Compound, Space group, Functional, Phonon cutoff energy [meV]
Ca2Ni3Cu, R-3m, DFT (r2SCAN), 32
Ca2LaRh, Cmcm, DFT (r2SCAN), 24
rock salt indium monotelluride, -, DFT (r2SCAN), 15
SrNi2Ge2, I4/mmm, DFT (r2SCAN), 31